We ran r2SCAN on orthorhombic perovskite lanthanum scandate and found that its ΔEf is -3.8 eV/atom.
We ran r2SCAN on B1 lutetium monotelluride and found that its ΔEf is -1.2 eV/atom.
We ran HSE06 on LaYO2(O2) [Cm] and found that its ΔEf is -3.0 eV/atom.
We ran r2SCAN on intermetallic MgNi2Sn [Fm-3m] and found that its ΔEf is -0.2 eV/atom.
We ran r2SCAN on NaMg2Al6VSi6O19(BO3)3(OH)3 [Cm] and found that its ΔEf is -2.9 eV/atom.
When Sc4Ti3O12 (scandium titanium oxide) [P-1] is calculated with r2SCAN, the ΔEf is -3.6 eV/atom.
We ran optB86b-vdW on Ba3CaSi2 (barium calcium silicide) [Ibam] and found that its ΔEf is -0.4 eV/atom.
We ran r2SCAN on Sc6FeSb2 (scandium iron antimonide) [P-62m] and found that its ΔEf is -0.6 eV/atom.
When Bi24O33(PO4)2 [P222] is calculated with r2SCAN, the ΔEf is -1.4 eV/atom.
When SmIrSb (samarium iridium antimonide) [Pnma] is calculated with r²SCAN+rVV10, the ΔEf is -1.0 eV/atom.
We ran r2SCAN on SmAlGe (samarium aluminum germanide) [I41md] and found that its ΔEf is -0.8 eV/atom.
When RhGeS [P21/c] is calculated with r2SCAN, the ΔEf is -0.6 eV/atom.
We ran r2SCAN on barium azide (Ba(N3)2) [P21/m] and found that its ΔEf is -0.2 eV/atom. In the lab, it shows a formation enthalpy of -22.3 kJ/mol (298.15 K).
When Cs2HgAlBr6 (cesium mercury aluminum bromide) [Fm-3m] is calculated with r²SCAN+rVV10, the ΔEf is -1.4 eV/atom.
When Zn2Sn2Sb3P [C2] is calculated with r²SCAN+rVV10, the ΔEf is -0.1 eV/atom.
We ran optB88-vdW on Ta2NbSe2S4 [Cm] and found that its ΔEf is -1.0 eV/atom.
When MgCdGe2P4 [I-4] is calculated with r2SCAN, the ΔEf is -0.3 eV/atom.
We ran r2SCAN on intermetallic LaPtAl4 [Pmma] and found that its ΔEf is -0.7 eV/atom.
We ran r²SCANh on Ba2HfO4 [I4/mmm] and found that its ΔEf is -3.4 eV/atom.
We ran r2SCAN on Co2Si-type distrontium germanide and found that its ΔEf is -0.7 eV/atom.
When intermetallic Y2Ni5Cu5 [Pmmm] is calculated with r2SCAN, the ΔEf is -0.2 eV/atom.
We ran vdW-DF-cx on InSiSe3 [P-31m] and found that its ΔEf is -0.5 eV/atom.
When Ba5SbTe2I2 [C2/m] is calculated with r²SCAN+rVV10, the ΔEf is -1.8 eV/atom.
When indium monosulfide (InS) [P63/mmc] is calculated with rev-vdW-DF2, the ΔEf is -0.6 eV/atom. Experimentally, InS (Pnnm) has a formation enthalpy of -138.1 kJ/mol (298.15 K).
We ran r2SCAN on Ti3CuO (titanium copper oxide) [Cmcm] and found that its ΔEf is -1.2 eV/atom.
We ran r²SCAN+rVV10 on Sc4Se3S [R-3m] and found that its ΔEf is -1.9 eV/atom.
We ran r2SCAN on LaAgO3 (lanthanum silver oxide) [Pnma] and found that its ΔEf is -1.9 eV/atom.
When CdAlBiTe (cadmium aluminum bismuth telluride) [Pca21] is calculated with r2SCAN, the ΔEf is -0.3 eV/atom.
We ran r2SCAN on L12 Cu3Al [Pm-3m] and found that its ΔEf is -0.2 eV/atom. As measured, Cu3Al (phase not stated) has a formation enthalpy of -16.8 kcal/mol (298 K).
We ran r²SCANh on gallium arsenate (GaAsO4) [Cmmm] and found that its ΔEf is -1.6 eV/atom. Experimentally, GaAsO4 (P3121) has a formation enthalpy of -240.6 kcal/mol (298 K).
We ran r2SCAN on CdBeSe2 (cadmium beryllium selenide) [I-42d] and found that its ΔEf is -0.8 eV/atom.
When ScMoSi (scandium molybdenum silicide) [Pnma] is calculated with r2SCAN, the ΔEf is -0.7 eV/atom.